First-principles data

compound	space group	case	functional	remark	result
WN	Pm-3m	Mn on W's site	RPBE on r2SCAN geometries	not checked against measurements	solution energy of Mn relative to bulk Mn and bulk W 0.84 eV
silicon-I	-	strontium substitutional (Sr(Si))	DFT (r2SCAN)	-	distance between Sr and its nearest neighbor Si in the -1 charge state 2.96 Å; Δr(Sr) from the lattice site, q = -1 1.20 Å